| Crystal | Symmetry | Case | Theory | Remark | Result |
|---|---|---|---|---|---|
| LuAuSn | F-43m | - | DFT (PBE) | - | electronic density of states near the Fermi level (within about 0.2 eV) 0.069 states/eV per atom |
| HfSiO4 | I41/amd | Nb substituting for Hf, 12.5% Nb | DFT (PBE) | doubtful | largest local magnetic moment (spin contribution) 0.774 Bohr magnetons |
| W2Mo2SSe7 | Pm | neutral Se vacancy (site 4 of 7), 24-atom cell | r2SCAN+D3(BJ) | - | computed width of the largest electronic gap close to E_F 0.588 eV; computed energy gap between occupied and unoccupied states 0.588 eV |
| ordered Al0.5In0.5(1 0 1) slab | P4/mmm | 10.3-Å-thick slab | DFT (PBE) | - | surface energy σ 0.40 J/m^2 |